Computed values

## Ru3Sc4Si (space group P4/mmm, tetragonal), neutral antisite ruthenium on the silicon sublattice, 32-atom cell, from the pure elements
DFT (r2SCAN) results
formation energy E_f: 0.62 eV

## NbZrHf2S8 (space group Pm, monoclinic), nanosheet, 1 layer
r2SCAN+D3(BJ) results
mean nearest-neighbour (NN) spacing: 2.516 Å
thickness d from the bottommost to the topmost atom: 2.954 Å
lattice parameter a: 3.574 Å
b lattice parameter: 12.43 Å

## YScIn2N4 (space group I-4m2), (100) surface, 11.8 Å film
PET-OMAD-S (machine-learned potential) results
specific surface energy: 0.92 J m-2

## ZnPtMg (space group F-43m, cubic)
hybrid DFT (HSE06) results
volume: 18.8 Å^3/atom

## SnTiSi2O8 (space group Pmmm, orthorhombic)
LDA+U results
remark: doubtful: the cell and its end members may not have kept one structure
energy of mixing ΔE_mix (reference states: TiSiO4 and SnSiO4, both in space group Pmmm): 14.59 meV/atom

## CuMnBiSe3 (space group P21/m)
DFT-PBEsol results
remark: not the ground state
bulk modulus: 54 GPa

## Sn2VSe6 (space group R-3, rhombohedral)
rVV10 results
remark: not the ground state; doubtful
c33: 40.21 GPa
c44: 7.14 GPa
Poisson's ratio from the Hill-averaged bulk and shear moduli: 0.343

## ordered BaS0.2Se0.8 (space group Immm, orthorhombic), (100) facet, 9.2 Å film
DFT (r2SCAN) results
conduction band minimum below the vacuum level: 1.73 eV